{"formula": "bare (100) face of TiN", "case": "reaction pyrrole → C4H4N* + H* (by C-H scission, on the surface's metal atoms), slab cell with a surface area of 1.16 nm²", "xc": "RPBE//r2SCAN+rVV10", "remark": "r2SCAN+rVV10 missed its lab check on barriers", "ETS − EIS, with the adsorbed state as initial state (IS) [eV]": 1.78, "apparent barrier (transition state vs. separated reactants) [eV]": 2.04}
{"formula": "H-covered Si(001)-2×1, with one Sn atom in the nearest like top site that isn't bonded to the site", "case": "reaction H* + H* → H2(g) (recombinative desorption) at the two atoms of one dimer (Si-H and Si-H), 2.36 nm² cell", "xc": "HSE06-D3(BJ)//r2SCAN+rVV10", "remark": "r2SCAN+rVV10 missed its lab check on barriers", "activation energy barrier (Ea) [eV]": 2.64, "ΔE‡_rev (adsorbed products) [eV]": 0.54}
{"formula": "otherwise H-covered Si(001)-2×1", "case": "reaction SiH4(g) → SiH3* + H* (dissociative adsorption) at the two atoms of one dimer (bare Si and bare Si), 2.36 nm² cell", "xc": "HSE06-D3(BJ)//r2SCAN+rVV10", "remark": "r2SCAN+rVV10 missed its lab check on barriers", "surface reaction barrier from the adsorbed reactant, E_act [eV]": 0.21, "apparent activation energy (TS relative to the separated reactants) [eV]": -0.20, "energy barrier of the reverse step [eV]": 2.24, "overall barrier height, largest energy difference between any state and a later, higher one [eV]": 0.21}
{"formula": "(101) face of α-cristobalite (SiO₂) bearing 4.9 single silanols (≡Si–OH) per square nanometre", "case": "reaction O-WF5* + H → O-WF4* + HF (ligand's removal by a hydrogen atom; following O-H* + WF6 → O-WF5* + HF; the grafted W is bonded to one O of the surface), lateral cell size 1.63 nm²", "xc": "r2SCAN+rVV10", "remark": "not checked against measurements", "E(TS) − E(adsorbed reactants) [eV]": 0.35, "ΔE‡ relative to separated reactants [eV]": 0.32, "ΔE‡_rev (adsorbed products → TS) [eV]": 1.39}